Calculated properties

Within harmonic transition-state theory on RPBE//rev-vdW-DF2, the reaction SiClF* → SiF* + Cl* on Si-terminated ZrSi2(021) (axes c < a < b) (remark: the barrier may be too low, as DFT didn't follow the whole path; the saddle is mainly another motion than the bond's breaking) is found to have a base-10 logarithm of the forward reaction rate constant in s⁻¹ at 200 °C of 8.3, a base-10 logarithm of the forward reaction rate constant in s⁻¹ at 300 °C of 9.0, a base-10 logarithm of the forward reaction rate constant in s⁻¹ at 400 °C of 9.4 and a log10 of the reverse rate constant in s⁻¹ at 300 °C, per site at unit coverages of 3.9.
a single W adatom on Ag(110) was studied in transition-state theory on RPBE with r2SCAN+rVV10's prefactor (remark: the same calculation in r2SCAN+rVV10 missed its lab check on barriers; the adatom is metastable, as it's lower once it enters or rearranges the surface; the prefactor is assumed, and may be tenfold off; only a scale, as the barrier is under 3 kT), where its exchange rate per path with a surface atom at 25 °C equals 2.7e+11 s⁻¹, its exchange rate per path with a surface atom at 100 °C equals 4.1e+11 s⁻¹, its exchange rate per path with a surface atom at 250 °C equals 6.9e+11 s⁻¹ and its exchange rate per path with a surface atom at 400 °C equals 9.1e+11 s⁻¹.
Within PBE0-D3(BJ)//ωB97X-D3(BJ), the homogeneous gas reaction in which BBr3 and AlI3 swap ligands to yield BBr2I and AlBrI2 (remark: not checked against measurements) is found to have a 298 K enthalpy of the transition structure for elementary step 1 of 2 on the singlet PES relative to infinitely separated reactants of -26.1 kJ mol⁻¹.
A pair made of Si-site P and a Si-site vacancy (PSi–VSi) in 4H-SiC (ground-state configuration in each charge state) was studied in HSE06 (remark: not checked against measurements), where its relaxation volume at charge -1, Fermi level at the top of the valence band equals 0.5 Å³, its Ω_rel for q = -1 with E_F at the conduction-band minimum equals 0.1 Å³, its biaxial strain coefficient of the formation energy ((001) plane, tensile strain positive) in charge state -1, Fermi energy at the valence-band maximum equals 18 meV/%, its dE_f/dε for uniaxial stress ∥ [100] (ε > 0 in tension, q = -1, E_F = E_VBM, min. over orientations) equals 0 meV/% and its max ∂E_form/∂ε for [100] uniaxial stress, tension positive, maximum taken over orientations, charge state q = -1, ε_F = VBM equals 21 meV/%.